- Rb2Li2GeO4 (space group P-1): r²SCAN frequency of the strongest IR mode 646 cm^-1, integrated intensity of the strongest infrared absorption band 590 km/mol, sum of infrared (IR) band intensities 3622 km/mol, highest polar longitudinal optical phonon frequency 793 cm^-1